Simulation summary

With one-shot HSE06 on r²SCAN+rVV10 orbitals and geometries, we obtain for a freestanding Hf0.5Zr0.5O2 membrane with (101) faces and 12 cation layers, derived from the monoclinic P21/c polymorph (Hf and Zr in alternate planes, bare) (remark: not checked against measurements; the k-mesh can miss a band edge) an ionisation energy (mean of both faces) of 6.96 eV, an electron affinity (mean of both faces) of 1.40 eV and a calculated band gap (counting any surface states) of 5.57 eV.
Calculations on a free-standing (001) film of 6 cation layers cut from tetragonal (P42/nmc) HfO2 (indexed on a 3.6 × 3.6 × 5.2 Å cell, with 1 × (O replaced by 2 Cl) on each face per 25 Å² cell) with HSE06 on r²SCAN+rVV10 geometries (remark: not checked against measurements; the film left that phase as it relaxed, and what it became depends on the search; the k-mesh can miss a band edge) yield an ionisation energy (face with the higher vacuum level) of 9.01 eV, an ionisation energy (face with the lower vacuum level) of 7.82 eV, an electron affinity (face with the higher vacuum level) of 4.72 eV, an electron affinity (face with the lower vacuum level) of 3.53 eV and a calculated band gap (counting any surface states) of 4.29 eV.
Calculations on an unsupported (101) nanosheet comprising 2 cationic layers of t-ZrO2 (P42/nmc) (indexed on a 3.6 × 3.6 × 5.2 Å cell, with 4 H2O taken up on each face per 45 Å² cell) with HSE06 on r²SCAN+rVV10 geometries (remark: not checked against measurements; sensitive to the arrangement of H; the k-mesh can miss a band edge) yield an ionisation energy (mean of both faces) of 6.79 eV, an electron affinity (mean of both faces) of 1.01 eV and a calculated band gap (counting any surface states) of 5.78 eV.
With one-shot HSE06 on r²SCAN+rVV10 orbitals and geometries, we obtain for a free-standing (101) film of 4 cation layers cut from rutile (P42/mnm) SnO2 (bare) (remark: this method missed its lab check; the k-mesh can miss a band edge) an ionisation energy (from the bulk band edge, mean of both faces) of 8.76 eV.
Calculations on an unsupported (110) slab of rutile TiO2 (space group P42/mnm) containing 4 cation layers (2×1 cell, with 1 NH3 taken up on each face per 38 Å² cell) with HSE06 on r²SCAN+rVV10 geometries (remark: this method missed its lab check; sensitive to the arrangement of H; the k-mesh can miss a band edge) yield an ionisation energy (from the bulk band edge, mean of both faces) of 6.29 eV.
With one-shot HSE06 on r²SCAN+rVV10 orbitals and geometries, we obtain for a free-standing (110) film of 4 cation layers cut from α-PbO2-type (Pbcn) GeO2 (indexed on a 4.3 × 5.3 × 4.8 Å cell, bare) (remark: not checked against measurements; the k-mesh can miss a band edge) an ionisation energy (mean of both faces) of 8.86 eV, an electron affinity (mean of both faces) of 5.24 eV and a calculated band gap (counting any surface states) of 3.63 eV.